First-principles data

PtBiTe in P213, (001) surface, 10.2 Å film by DFT (PBE) -> mean distance to the nearest neighbour 2.734 Å, distance between the film's outermost nuclei 8.444 Å, shortest distance between two atoms 2.688 Å